First-principles data

methylated a-SiO2 (SiOCH model) with 2.8 Si-CH3 and 1.4 OH per nm², reaction O-H* + Ru(cymene)(chd) → O-Ru(chd)(cymene·H)* (Ru(cymene)(chd) = (1,3-cyclohexadiene)(p-cymene)ruthenium) at a full inhibitor layer of bis(dimethylamino)dimethylsilane (bound by SiMe2(NMe2)2 + H* → SiC4H12N* + C2H7N; 0.7 per nm²), surface cell area 1.45 nm², p = 10 Pa
functional: transition-state theory on r²SCAN+rVV10
remark: not checked against measurements; an unconfirmed saddle; one patch of a glass that a learned potential made; the slab may have a lower form; with estimated vibrations
base-10 logarithm of the Arrhenius A factor for reaction from the adsorbed precursor state in s⁻¹ at 250 °C: 11.9
lg(k/s⁻¹) for the reaction starting from the adsorbed state, 250 °C: -5.0

single Y atom on freestanding 1H-WS2 monolayer with an S divacancy formed by removing the top and bottom S atoms of one column
functional: HSE06+rVV10 on r²SCAN+rVV10 geometries
remark: the same calculation in r2SCAN+rVV10 missed its lab check
E_ads at the most favorable site, referenced to the isolated atom, positive for binding: 5.14 eV
saddle-point energy for permeation relative to the free atom: 1.16 eV
energy at the most stable site relative to an adatom on the pristine sheet: -3.30 eV
transition-state energy of through-layer migration, adatom on the pristine layer as reference: 3.00 eV

TaBr4(ads) → TaBr3(ads) + Br(ads) on Si-terminated TaSi2(10-12)
functional: optB88-vdW//rev-vdW-DF2
remark: the same calculation in rev-vdW-DF2 missed its lab check
energy barrier for the surface reaction from the adsorbed initial state: 0.02 eV

InGaZnO4 (amorphous, low density, 5.24 g/cm³), In atom (bonded to 4 O; 3.07 Å from the defect) at an O vacancy holding one H (charge +1; as H on metal; the missing O was bonded to 2 In, 1 Ga and 1 Zn; nearest metals Ga at 1.8 Å, Zn at 2.0 Å, In at 2.5 Å, In at 3.1 Å and In at 3.7 Å)
functional: r2SCAN
remark: such values missed their lab check, which had only other elements; a learned potential made the glass
C_Q(¹¹⁵In): -177 MHz
η (EFG): 0.89

diamond cubic elemental silicon in Fd-3m, substitutional palladium dopant adjacent to an interstitial hydrogen atom, net magnetization 0 μB (q = +1), 1 μB (q = 0)
functional: HSE06
remark: other motions may carry the capture; the carrier changes its orbital on the way; such barriers missed their lab check, and real ones can be far lower
E_b (Marcus), hole capture, q = 0: 0.22 eV

incoming H atom adsorbed on Mo(110) with 6.2 I per nm² already on the surface, slab cell with a surface area of 1.12 nm²
functional: r²SCAN+rVV10//rev-vdW-DF2
remark: the same calculation in rev-vdW-DF2 missed its lab check on clean surfaces
formation energy w.r.t. H2 gas: -0.72 eV
adsorption energy penalty vs. the clean surface (positive = weaker binding): 0.10 eV

the gas-phase reaction WO2 → WO + O
functional: a collision-limit estimate on CCSD(T)//PBE0-D3(BJ) with Lindemann falloff
remark: not checked against measurements; spin-orbit coupling is treated only roughly; a ground state's spin is unsure
upper-limit log10 k (k in s⁻¹) at 300 °C with 100 Pa of N2 as bath gas: -49.9

aminated monoclinic HfO2(001), with 3.8 bridging NH2 and 3.8 bridging OH per nm², inhibitor layer of butanethiol (bound by BuSH + NH2* → C4H9S* + NH3), 1.06 nm² cell
functional: rev-vdW-DF2//r²SCAN+rVV10
remark: r2SCAN+rVV10 missed its lab check on layers' densities and losses; the slab has a lower form
reaction energy per added molecule from 0 to 0.9 per nm²: -0.20 eV
reaction energy per added molecule from 0.9 to 1.9 per nm²: -0.33 eV
reaction energy per added molecule from 1.9 to 2.8 per nm²: -0.40 eV
reaction energy per added molecule from 2.8 to 3.8 per nm²: -0.48 eV

stack of two identically oriented WS2 monolayers gliding from the AbA BcB to the AbA CaC arrangement, P = 8 GPa along the layer normal, ABC notation starting at the bottom, uppercase for anion sites
functional: r²SCAN+rVV10
remark: this method missed its lab check
domain wall (DW) width (shear type, Frenkel-Kontorova estimate): 2.28 nm

[Bi(NH3)(OH)(H2O)4]²⁺ in aqueous solution, octahedrally coordinated, singlet spin state
functional: ωB97M-V/SMD//B3LYP-D4 with 12 explicit outer waters
total IAO charge on the outer water molecules: 0.37 e

isolated slab with 6 metal-atom layers built from bulk P42/nmc HfO2 in the (101) orientation, indexed on a 3.6 × 3.6 × 5.2 Å cell, bare, doped with 1 Zr for Hf per 45 Å² cell, dopants in the middle layers
functional: r²SCAN+rVV10
remark: not checked against measurements; the doped film is only metastable
site-averaged zirconium effective coordination number: 6.9
average Zr bond length: 2.161 Å
average net Bader charge per Zr atom: 2.70 e
mean change of the bond vectors well away from the dopants: 0.00 Å

the reaction WO(N(CH3)2)* → WO* + N(CH3)2* on W(110)
functional: harmonic transition-state theory on optB88-vdW//rev-vdW-DF2
remark: the same calculation in rev-vdW-DF2 missed its lab check on barriers
log10 of the rate constant of the forward reaction in s⁻¹ at 200 °C: 0.7
log10 of the rate constant of the forward reaction in s⁻¹ at 300 °C: 2.9
log10 of the rate constant of the forward reaction in s⁻¹ at 400 °C: 4.4
log10 of the site-normalized backward rate constant in s⁻¹ at unit coverages, 300 °C: 9.8

Si vacancy near the SiO2/4H-SiC interface, with SiO2 on both polar faces, 3.8 Å into the 4H-SiC from interface 2, the C face, (000-1), of 4H-SiC against SiO2, at a site bonded to 4 C, Fermi level at the VBM of 4H-SiC, against Si
functional: r2SCAN
remark: one site in one model; the defect moves or rebonds away from this site; not checked against measurements
formation energy of the +2 charge state: 4.78 eV
formation energy of the +1 charge state: 5.63 eV
formation energy of the 0 charge state: 7.21 eV

clean (100) surface of TiN, reaction MoCp2H2 → MoH2(C5H5)* + C5H5* (MoCp2H2 = bis(cyclopentadienyl)dihydridomolybdenum), surface cell area 1.16 nm², p = 10 Pa
functional: transition-state theory on optB88-vdW//r²SCAN+rVV10
remark: r2SCAN+rVV10 missed its lab check on sticking probabilities; a higher saddle may lie on the way; crowded by its periodic images
lg(k_rev/s⁻¹), T = 250 °C: 10.4

step BI* + H* → HI* + B* on the (111) facet of Cu
functional: optB88-vdW//rev-vdW-DF2
remark: not checked against measurements
reaction energy with each species adsorbed separately: 1.89 eV

3C polytype of SiC (F-43m) with indium substituting for 6.25% of the carbon at a dopant density of 3.0×10²¹ cm⁻³, periodic neutral impurities, r2SCAN lattice of the undoped host, spin-orbit coupling neglected
functional: HSE06 on r²SCAN geometries
remark: not checked against measurements; the valence band edge is ill-defined
energy shift upon doping of the lowest component of the split valence band maximum: -0.568 eV
spectral weight carried by the lowest component of the split valence band maximum: 68 %
E_v(doped) − E_v(undoped) for the second-lowest sublevel of the split edge: 2.147 eV
spectral weight carried by the second-lowest component of the split valence band maximum: 23 %